Calculated properties

crystal & case & functional & remark & minimum adsorbate–surface H–Mo distance [Å] \\
\hline
incoming H atom adsorbed on Mo(321) with 7.2 C per nm² already on the surface & 1.11 nm² cell & rev-vdW-DF2 & the surface itself rearranges & 1.88 \\